Er2PbS4 [Pnma] by r²SCAN → mean electron mass 1.70 electron masses
Ga3Mg2Ni4 [Cmce] by r²SCAN → mean Bader basin volume (Mg) 6.0 Å³, mean Bader basin volume (Ni) 16.4 Å³, mean Bader basin volume (Ga) 15.7 Å³
P3Sc2Y [Immm] by r²SCAN → reflectance (450 nm) 38 %, reflectance (550 nm) 39 %, reflectance (633 nm) 40 %, reflectance (650 nm) 41 %
Ac3Ce2N6U [C2/m] by r²SCAN → energy of formation -1.50 eV per atom